PBEsol predicts that trigonal N6TaW4Zr [P3m1] (+1.5% isotropic strain within the (0001) plane) has a strain component in the direction normal to (0001) of -1.283 %.
PBEsol gives monoclinic ordered Sn1.5Ge0.5C [Cm] an average DOS within approximately ±0.4 eV of the Fermi level of 0.179 states/eV per atom.
MS2 gives tetragonal Li2NbO6Ta [P4/m] a formation energy of -2.66 eV atom⁻¹.
LDA (VWN) gives fcc lanthanum trihydride ([110] axis strained uniaxially by +0.5%) (remark: doubtful) an average DOS within approximately ±0.2 eV of the Fermi level of 0.036 states/eV per atom.
PET-MAD-S 1.6 (machine-learned potential) predicts that cubic Ag2Mg [Fd-3m] (remark: without LO-TO splitting) has a highest optical phonon frequency at Γ of 252 cm^-1.
PBE+D4+U predicts that a freestanding sheet of zinc oxide (in-plane εxx = εyy = +0.75%) has a conduction band minimum below the vacuum level of 3.24 eV.
LDA gives trigonal Se5TeTi3 [P3m1] an average DOS within approximately ±0.2 eV of the Fermi level of 0.333 states/eV per atom.
PBE+U predicts that NaMnGaF6 [P-31c] has a largest local magnetic moment (spin contribution) of 4.690 μ_B.